We ran r²SCAN+rVV10 on an unsupported (100) nanosheet comprising 6 cationic layers of orthorhombic Pca21-Hf0.5Zr0.5O2 (polar axis c, Hf and Zr in alternate planes, 1×2 cell, bare, doped with 1 Ce for Hf per 51 Å² cell, dopants in the second cation layer at the face with the lower vacuum level before doping) (remark: not checked against measurements) and found that its mean effective co-ordination number of cerium is 6.7, its mean Ce–ligand bond length is 2.265 angstrom, its average atoms-in-molecules (AIM) charge on cerium is 2.39 e and its mean Δ(bond vector) far from dopants is 0.01 angstrom.

When an unsupported (100) nanosheet comprising 6 cationic layers of orthorhombic Pca21-HfO2 (polar axis c, 1×2 cell, bare, doped with 1 Ce for Hf per 51 Å² cell, dopants in the second cation layer) is calculated with r²SCAN+rVV10 (remark: not checked against measurements), the mean effective co-ordination number of cerium is 6.6, the mean Ce–ligand bond length is 2.263 angstrom, the average atoms-in-molecules (AIM) charge on cerium is 2.39 e and the mean Δ(bond vector) far from dopants is 0.01 angstrom.